First-principles data

the reaction MoCp2* + O* → Mo(cyclo[CCHCHCHCH])(Cp)* + OH* on Mo(111) was studied in harmonic transition-state theory on optB88-vdW//rev-vdW-DF2 (remark: the same calculation in rev-vdW-DF2 missed its lab check on barriers), where its log₁₀(k1/s⁻¹), forward step, per site with θ = 1 for each adsorbed reactant, T = 200 °C equals 2.5, its log₁₀(k1/s⁻¹), forward step, per site with θ = 1 for each adsorbed reactant, T = 300 °C equals 4.4 and its log₁₀(k1/s⁻¹), forward step, per site with θ = 1 for each adsorbed reactant, T = 400 °C equals 5.7.
An As monovacancy (V_As) in zinc-blende gallium(III) arsenide (charge +2, spin 1/2, about C3v symmetry, nucleus: Ga with 4 As at 2.45 to 2.48 Å, 3.82 Å from the atom with the most spin, mean of 3 alike) was studied in HSE06 (remark: this charge is never the stable one; the isotropic part lacks core polarization), where its gallium-69 contact hyperfine constant equals 18.8 MHz and its axial hyperfine coupling constant b of ⁶⁹Ga (with A∥ = a + 2b) equals 1.64 MHz.
A Zn atom (bonded to 4 O; 2.52 Å from the defect) at interstitial H (charge -1; as H on metal; nearest metals Zn at 1.7 Å, Zn at 1.7 Å, Zn at 2.4 Å, Zn at 2.5 Å and Zn at 3.0 Å) in non-crystalline InGaZnO4 formed by cooling at 270 kelvin per picosecond was studied in LAK on r2SCAN geometries (remark: such values missed their lab check; a learned potential made the glass; usually not the lowest form at this charge), where its QCC C_Q for Zn-67 equals 18.6 MHz.
A surface Ti atom (bonded to 5 O; 0.9 Å below the surface's top heavy atom; one of 6 alike) of clean (101)-oriented anatase-type TiO2 surface was studied in r2SCAN ΔSCF on r2SCAN+rVV10 geometries (remark: its calibration, in a metal, may not carry over; less sure for a transition metal in a compound), where its Ti 2p3/2 XPS binding energy on the vacuum scale with single-line experimental calibration equals 463.26 eV.